According to HSE06+D3, ilmenite cobalt metatitanate (remark: D3 may have made this false; in its own antiferromagnetic order) has a magnetization M of 0.00 Bohr magnetons per atom.
According to PBE+D3, monoclinic Mn2Al3Si3O11(OH)3 in P21/m, No. 11 (remark: D3 may have made this false; in its own antiferromagnetic order) has a magnetization M of 0.00 Bohr magnetons per atom.
According to r²SCANh, BaMnO3 in P63mc (remark: in its own antiferromagnetic order) has a magnetization M of 0.00 Bohr magnetons per atom.
According to vdW-DF2, paramelaconite (Cu4O3) (remark: in its own antiferromagnetic order) has a magnetization M of 0.00 Bohr magnetons per atom.
At the r²SCAN+D3 level, orthorhombic cerium tritelluride in Cmcm, No. 63 (remark: in its own antiferromagnetic order) shows a magnetization M of 0.00 Bohr magnetons per atom.
According to HSEsol, cubic CsOs2O6 in Fd-3m, No. 227 has a magnetization M of 0.03 Bohr magnetons per atom.
According to r²SCAN+D3, LaNiO2 in P4/mmm (remark: in its own antiferromagnetic order) has a magnetization M of 0.00 Bohr magnetons per atom.
According to B3LYP, alpha-sodium iridate has a magnetization M of 0.17 Bohr magnetons per atom.